First-principles data

PBE gives rhombohedral Al4P2AsSb (11-20) (R3m) (8.1 Å film) a surface energy of 0.62 J/m².
Experimentally, bulk Nb (Im-3m) has a band gap of 0 eV (a metal, no gap). PBEsol predicts that the (111) surface of Nb (Im-3m) (7.6 Å film) has a computed band gap of 0.00 eV.
r2SCAN gives a neutral Sb-on-Li antisite in LiSb (P4/mmm) (32-atom cell, Li-rich) (remark: doubtful) a defect formation energy of 3.13 eV.
PBE+D3(BJ) gives P-site C (C_P) in rhombohedral In2PSb (R3m) (25% C) a density of states within about 0.4 eV of the Fermi level of 0.171 states/eV per atom.